First-principles data

- PbHgS2 in R3m: rev-vdW-DF2 lowest zone-center optical phonon frequency (negative if imaginary) 19.35 cm⁻¹
- B$_3$NPAs in Cm, monoclinic: GFN1-xTB (tight binding) lowest zone-center optical phonon frequency (negative if imaginary) 126.8 cm⁻¹